Simulation summary

Within HSE06 hybrid DFT, WRuAg₂ (Amm2, No. 38) is found to have a ΔE_f of 0.7 eV atom⁻¹. AgAlTe2 (R-3m) was studied in TASK, where its electronic DOS in a window of about ±0.2 eV centered on the Fermi energy equals 0.154 states/eV per atom and its mean Fermi velocity ⟨v_F⟩ equals 4.433 10⁵ m/s.